{"formula": "MgZnO2 (Pmc21) with Si on 12.5% of the Zn sites (2.6×10²¹ cm⁻³)", "case": "ordered alloy, periodic array of neutral dopants, at the undoped r2SCAN lattice, site symmetry m", "xc": "DFT (r2SCAN)", "remark": "not checked against measurements; the host is distorted throughout the cell", "mean NN distance d_NN of Si [Å]": 1.752, "min. NN distance of Si [Å]": 1.692, "maximum Si–ligand bond length [Å]": 1.796, "Si off-center displacement [Å]": 0.13, "mean nearest-neighbour distance at the substitution site in the pristine host [Å]": 1.982, "average linear lattice strain if the cell were allowed to relax [%]": -0.149}
{"formula": "(001) facet of monoclinic-phase HfO2, fluorinated to 7.6 bridging F per nm²", "case": "surface Hf atom (bonded to 4 O and 2 F, and to F of the adsorbate; 0.9 Å below the adsorbate-free surface's top heavy atom) beside intact adsorbed MoF6, areal coverage of 0.95 per square nanometer", "xc": "HSE06 ΔSCF on r2SCAN+rVV10 geometries", "remark": "its lab check passed, but had no case like this; one of several forms of this termination; the surface is metastable, as it has a lower form; partly dissociated, with a bond stretched by over 18%; at best metastable, as a reacted form is lower; less sure for a transition metal in a compound", "ΔBE(Hf 4f7/2) vs. the substrate peak [eV]": 0.31}
{"formula": "clean Ru(0001) surface", "case": "band of the skeletal bend at Ru bonded to C and 9 Ru (mixed with the skeletal bend at CH2 bonded to C and three Ru; antisymmetric Ru-C stretch of CH2 bonded to C and three Ru; one mode per cell) at the reacting site before the step ZnEt* → Zn* + Et* (earlier: ZnEt2 dissociates at its bond to Et), cell area 1.0 nm²", "xc": "r2SCAN+rVV10", "assigned motion's contribution to the vibrational band [%]": 38}
{"formula": "W(110), with half a layer of O in threefold hollows (2×1)", "case": "reaction H2O → OH* + H* (dissociative adsorption), 1.13 nm² cell", "xc": "transition-state theory on r2SCAN+rVV10", "remark": "this method missed its lab check on barriers", "log10 of the rate constant in s⁻¹ from the adsorbed state at 100 °C": 8.4, "log10 of the rate constant in s⁻¹ from the adsorbed state at 200 °C": 9.3, "log10 of the rate constant in s⁻¹ from the adsorbed state at 300 °C": 9.8, "log10 of the rate constant in s⁻¹ from the adsorbed state at 400 °C": 10.2}
{"formula": "trigonal Nb2N (niobium nitride)", "sg": "P-31m, #162", "case": "Ge-on-Nb substitution", "xc": "RPBE on r2SCAN geometries", "remark": "not checked against measurements", "defect formation energy of dissolved Ge, chemical potentials fixed by bulk Ge and bulk Nb [eV]": 2.82}
{"formula": "amorphous phase of In-Ga-Zn-O with 4:1:1 cation stoichiometry", "case": "In atom (bonded to 5 O at 2.03 to 2.36 Å), defect-free quenched configuration #6", "xc": "r2SCAN with semicore states", "remark": "such values missed their lab check, which had only other elements; a learned potential made the glass", "¹¹⁵In C_Q [MHz]": 282}
{"formula": "α-cristobalite SiO2(101) with 4.9 single silanols per nm²", "case": "gain peak (mostly the O-H stretch of hydrogen-bonded OH bonded to Si) in the infrared difference spectrum (after less before, reacting groups only, field normal to the surface, 20 cm-1 line width) of the step Mo(CO)6 → Mo(CO)5* + CO, 1.6 nm² cell", "xc": "r2SCAN+rVV10", "remark": "such values missed their lab check in r2SCAN+rVV10; the product may have lower forms", "vibrational frequency in the harmonic approximation [cm⁻¹]": 3715}
{"formula": "one zirconium atom on free-standing monolayer 1H-MoSe2 with a vacancy of one molybdenum and three of its selenium neighbours (cut from the upper face)", "xc": "HSE06+rVV10 on r2SCAN+rVV10 geometries", "remark": "the same calculation in r2SCAN+rVV10 missed its lab check", "−ΔE_ads at the most stable site, relative to the free atom [eV]": 8.44, "saddle-point energy for passing through, measured from the free-atom limit [eV]": -7.32, "most favorable site energy, adatom on the perfect sheet as reference [eV]": -5.87, "transition-state energy of through-layer migration, adatom on the pristine layer as reference [eV]": -4.75}
{"formula": "perovskite (CaTiO3)_8 containing 1 Ca-site Sr and 1 Ti-site Hf", "case": "single quasirandom supercell with P1 symmetry at zero stress, pseudocubic axes a, b, c from shortest to longest", "xc": "r2SCAN+rVV10", "remark": "not checked against measurements", "unit-cell dimension a [Å]": 3.837, "lattice parameter b [Å]": 3.849, "lattice parameter c [Å]": 3.852, "unit-cell volume per formula unit (V/Z) [Å^3]": 56.88}
{"formula": "rutile SnO2", "sg": "P42/mnm", "case": "N on O's site, net spin 2 μB at charge +3 and 1 μB at charge +2", "xc": "HISS", "remark": "it has rearranged away from the named sites; one charge is never the lowest (negative U); such barriers missed their lab check, and real ones can be far lower", "E_b,n (classical, CC diagram, q = +3 before capture) [eV]": 0.13, "Marcus electron-capture barrier, q = +3 [eV]": 0.14, "classical hole-capture energy barrier from the crossing of the configuration-coordinate curves, initial charge +2 [eV]": 0.02, "non-radiative hole-capture barrier by Marcus theory, starting from charge state +2 [eV]": 0.02}
{"formula": "reaction AlI* + H* → Al* + HI* on Al/Cu-terminated θ-CuAl2(101)", "xc": "RPBE//rev-vdW-DF2", "remark": "only an estimate, as no saddle converged", "E_TS − E_IS, with the reactants adsorbed separately as the initial state [eV]": 1.91}
{"formula": "a free-standing (110) film of 4 cation layers cut from rutile (P42/mnm) GeO2", "case": "2×1 cell, with 1 × (O replaced by 2 Cl) on each face per 36 Å² cell", "xc": "r2SCAN+rVV10", "remark": "not checked against measurements", "average surface M–O_3c bond length [Å]": 1.90, "average net atomic charge (Bader) of surface oxygen with 3 cation neighbors [e]": -1.27}
{"formula": "interstitial Cd in porous organosilicate glass (SiCOH) (methyl:Si ratio 2:3)", "case": "0 charge state, average over supercells", "xc": "DFT (r2SCAN)", "remark": "the glass is a bond-switching model", "Bader atomic charge of Cd at the TS of the hop [e]": 0.05, "M_tot at the migration TS [μ_B]": 0.0, "d_NN(Cd) at the migration transition state [Å]": 3.08, "strain energy of the glass at the transition state of migration [eV]": 0.02}
{"formula": "gaseous P(SMe)3", "case": "name: tris(methanethiolato)phosphine", "xc": "G0W0@ωB97X-D3(BJ)//ωB97X-D3(BJ)", "binding energy of occupied level 1, counted from the highest, with levels of like energy grouped [eV]": 8.5, "binding energy of occupied level 2, counted from the highest, with levels of like energy grouped [eV]": 8.8, "binding energy of occupied level 3, counted from the highest, with levels of like energy grouped [eV]": 9.3, "binding energy of occupied level 4, counted from the highest, with levels of like energy grouped [eV]": 10.0, "binding energy of occupied level 5, counted from the highest, with levels of like energy grouped [eV]": 11.6, "binding energy of occupied level 6, counted from the highest, with levels of like energy grouped [eV]": 12.3}
{"formula": "amorphous In-Ga-Zn oxide (In:Ga:Zn = 1:4:1)", "case": "O atom (bonded to 2 Ga and 2 Zn; to 2 Ga and 1 Zn without the defect; 3.29 Å from the defect) at an O vacancy (charge +2; the missing O was bonded to 1 Ga and 2 Zn; nearest metals Ga at 2.2 Å, Zn at 2.4 Å, Zn at 2.6 Å, Ga at 3.2 Å and Ga at 3.5 Å)", "xc": "HSE06 on r2SCAN geometries", "remark": "such values missed their lab check; a learned potential made the glass; includes a lasting rearrangement of the glass; the sign means little, as η is near 1", "NQCC C_Q for ¹⁷O [MHz]": -4.10}
{"formula": "H-terminated Si(001)-(2×1) under +3.0% biaxial strain", "case": "neutral Pb atom on Si's site, 2.51 nm² surface cell", "xc": "RPBE//r2SCAN+rVV10", "remark": "r2SCAN+rVV10 missed its lab check", "segregation energy from layer 9 to layer 6, negative if favorable [eV]": -0.01}
{"formula": "Si3Ge (P-4m2) with In on 3.12% of the Ge sites (3.8×10²⁰ cm⁻³)", "case": "ordered alloy, periodic array of neutral dopants, at the undoped r2SCAN lattice, no spin-orbit coupling", "xc": "HSE06 on r2SCAN geometries", "remark": "this method missed its lab check", "calculated carrier-induced bandgap shift at matched hole density (undoped host, uniform neutralising background) [eV]": -0.011, "hole optical effective mass (undoped host, same hole concentration, jellium background) [m0]": 0.328, "ħω_p (unscreened, undoped host with jellium background, equal hole density) [eV]": 1.26}
{"formula": "interstitial H near the interface of Si3N4 with GaN of either polarity", "case": "3.7 Å into GaN, measured from its Ga-face (0001) junction with Si3N4 (interface 1), N coordination 1 at defect charge +1, Ga coordination 2 at defect charge -1", "xc": "hybrid DFT (HSE06)", "remark": "one site in one model; its depth differs with its charge; this method missed its lab check", "(+1/-1) charge transition level above the VBM of GaN [eV]": 2.83, "depth of the (+1/-1) level below the GaN conduction band minimum [eV]": 0.38, "E_t − E_v (+1/-1), a-Si3N4 [eV]": 2.28, "E_CBM(a-Si3N4) − ε(+1/-1) [eV]": 2.17}
{"formula": "non-crystalline SiOₓ of composition x = 1.75 (Si40O70 cell)", "case": "reaction Si-O + HCl → Si-Cl + H-O of one molecule with one Si-O bond, at a typical bond of length 1.62 Å, where the Si under attack has 3 O and 1 Si neighbors and the departing O has 2 Si, at 156° to the bond", "xc": "PBE0-D3(BJ) on r2SCAN+rVV10 geometries", "remark": "the glass is a bond-switching model", "calculated E_LUMO − E_HOMO at Γ for the starting cell without the molecule [eV]": 6.54, "calculated E_g(Γ) of the cell in the reactant complex [eV]": 6.63, "calculated Γ-point band gap of the cell at the transition state [eV]": 6.23, "calculated cell bandgap at the Γ point after the reaction [eV]": 6.49}
{"formula": "a-SiC:H with 42 at.% H (modeled as Si40C44H60)", "case": "reaction Si-C + HCl → Si-Cl + H-C of one molecule with one Si-C bond, one representative site: d(Si–C) = 1.95 Å, attacked Si neighbors 1 H + 3 C, leaving C neighbors 4 Si, ∠Si–C–Si = 108°, 109°, 110° from this bond", "xc": "r2SCAN+rVV10", "remark": "the glass is a bond-switching model; the highest of 2 saddles; a higher saddle may lie on the way", "zero-point energy correction to the transition-state energy relative to the free gas and the empty glass [eV]": -0.02}
{"formula": "amorphous Ga-Zn oxide (Ga:Zn = 1:1)", "case": "Zn atom (bonded to 4 O; 2.94 Å from the defect) at an O vacancy holding one H (charge +1; as H on metal; the missing O was bonded to 1 Ga and 3 Zn; nearest metals Zn at 1.7 Å, Zn at 2.0 Å, Ga at 2.1 Å, Zn at 2.9 Å and Ga at 3.4 Å)", "xc": "HSE06 on r2SCAN geometries", "remark": "such values missed their lab check; a learned potential made the glass", "⁶⁷Zn C_Q [MHz]": 25.5}
{"formula": "amorphous In-Ga-Zn oxide (In:Ga:Zn = 3:1:2)", "case": "O atom (bonded to 1 In and 3 Zn; 3.04 Å from the defect) at an O vacancy holding one H (charge +1; as H on metal; the missing O was bonded to 1 In and 2 Zn; nearest metals Zn at 1.9 Å, Zn at 2.0 Å, In at 2.1 Å, In at 3.3 Å and Ga at 3.4 Å)", "xc": "DFT (r2SCAN)", "remark": "not checked against measurements; a learned potential made the glass; without the cell's charged background, about 0.2 eV higher per unit of positive charge; with the core hole its sign may differ", "initial-state contribution to the O 1s binding energy shift from the average over O atoms in the defect-free film [eV]": -0.36, "initial-state chemical shift of the O 1s XPS binding energy from the same atom's defect-free value [eV]": 0.17}
{"formula": "As dangling bond (backed by two Ga and one As) with O in place of the As near the interface of Al2O3 on As-terminated GaAs(001)", "case": "1.2 Å inside GaAs from interface 2, where its bottom As-terminated (001) surface meets Al2O3", "xc": "TASK", "remark": "one site in one model; one charge is only metastable; a nearby site is lower; a lower state of another sort isn't counted; includes a wider rearrangement of the stack; the same calculation in HSE06 missed its lab check", "(0/-1) charge transition level above the VBM of GaAs [eV]": -0.08}
{"formula": "HfSiO4", "sg": "I41/amd", "case": "Cd on Hf's site", "xc": "DD-RSH-CAM", "remark": "a charge may not be stable", "ZPL position for electron capture by a center of charge -1 [eV]": 6.73, "lattice relaxation energy for electron capture by the -1 charge state [eV]": 1.46, "mean phonon energy of the q → q − 1 electron-capture transition with q = -1 [meV]": 76, "Huang–Rhys factor S (lower bound, electron capture, q = -1)": 19.3, "classical NMP barrier (e⁻ capture, initial charge state -1) [eV]": 4.74, "peak emission energy E_em for electron capture at charge -1 (if radiative) [eV]": 5.27}
{"formula": "the gas-phase ligand exchange NiH(tmeda)Cl + BH3 → NiH2(tmeda) + BH2Cl", "case": "tmeda: tetramethylethylenediamine", "xc": "ωB97M-V//ωB97X-D3(BJ)", "tunneling factor κ from the Eckart model at 100 °C for the triplet pathway's highest transition state": 1, "tunneling factor κ from the Eckart model at 200 °C for the triplet pathway's highest transition state": 1, "tunneling factor κ from the Eckart model at 300 °C for the triplet pathway's highest transition state": 1, "tunneling factor κ from the Eckart model at 400 °C for the triplet pathway's highest transition state": 1}
{"formula": "Al3Sc", "sg": "Pm-3m", "case": "Sb on Sc's site", "xc": "RPBE on r2SCAN geometries", "remark": "not checked against measurements", "defect formation energy of dissolved Sb, chemical potentials fixed by bulk Sb and bulk Sc [eV]": 3.87}
{"formula": "reaction 1/3 [CuCl]3(g) + 1/4 (CH3)2NNH2(g) → Cu(s) + 1/4 CH2NH(g) + 1/4 HCN(g) + HCl(g)", "xc": "CCSD(T) with measured sublimation enthalpies", "reaction enthalpy ΔH at T = 298 K [eV]": 0.46}
{"formula": "β-Si3N4 (0001) surface holding 6.0 F atoms and 6.0 NH species per nm²", "case": "C atom (bonded to 3 H and C; one of 2 alike) of intact adsorbed AlMe2(OiPr), areal coverage of 0.67 per square nanometer", "xc": "HSE06 ΔSCF on r2SCAN+rVV10 geometries", "remark": "its lab check passed, but had no case like this; at best metastable, as a reacted form is lower", "binding energy E_b of the carbon 1s level with respect to the vacuum level of the surface without adsorbates (calibrated to one measured line) [eV]": 289.52}
{"formula": "β-Ga2O3", "sg": "C2/m", "case": "C on O's site next to C on O's site, charge +1, spin 1/2, on the O site with 3 Ga at a mean 1.91 Å and the O site with 3 Ga at a mean 1.91 Å, about Ci symmetry, nucleus: O with 4 Ga at 1.87 to 2.05 Å, 2.8 Å from the atom with the most spin, mean of 2 alike", "xc": "PBEsol on HSE06 geometries", "¹⁷O hyperfine coupling (A_xx + A_yy + A_zz)/3 [MHz]": 0.80, "electron–nuclear dipolar coupling constant T for ¹⁷O (A∥ = A_iso + 2T) [MHz]": -5.79, "C_Q(¹⁷O) [MHz]": -1.73, "net unpaired spin inside the atomic Voronoi polyhedron [electrons]": 0.035}
{"formula": "cubic BN", "sg": "F-43m, #216", "case": "(110) cleavage, cut between planes 1.28 Å apart, B+N terminated on both sides, reconstructed in a 2.55 × 7.22 Å cell", "xc": "PBEsol on rescaled r2SCAN geometries", "remark": "not checked against measurements", "relaxed work of separation W_sep for the lowest-energy structure found with r2SCAN (both surfaces combined) [J/m²]": 6.55}
{"formula": "rock-salt ZrN", "sg": "Fm-3m, #225", "case": "Nb–vacancy complex (Nb_Zr–v_Zr), lowest-energy structure on the migration pathway", "xc": "DFT (r2SCAN)", "remark": "a rival form or path lies close; not checked against measurements", "relaxation volume [Å^3]": -5.7}
{"formula": "interstitial C near the interface of SiO2 on 4H-SiC(11-20)", "case": "1.3 Å into the amorphous SiO2 from interface 2, bonded to 1 C + 1 H + 1 O + 1 Si at charge +2, bonded to 1 O + 2 Si at charge -2", "xc": "TASK", "remark": "one site in one model; shallow levels aren't counted; the defect moves or rebonds away from this site", "favoured charge state with the Fermi energy at the 4H-SiC VBM [e]": 2, "q(E_F = E_C), 4H-SiC [e]": 0.00}